MACE-MPA-0 (machine-learned potential) gives marcasite-type OsTe₂ an E_form of -0.10 eV atom⁻¹.
HSEsol gives a neutral Ti vacancy (VTi) in a sheet of ZrTi₂Sn₂Se₁₀ (supercell of 30 atoms) (remark: doubtful: the run may have ended in a false, metastable or unconverged electronic or spin state) a work function Φ of 6.17 eV.